Simulation summary

| Formula | Space group | Functional | Computed maximum gap around the Fermi energy [eV] | Computed electronic gap between occupied and empty levels [eV] |
|---|---|---|---|---|
| Bi₂Ag₂RbCs₃ | Pm | mBEEF | 1.129 | 1.129 |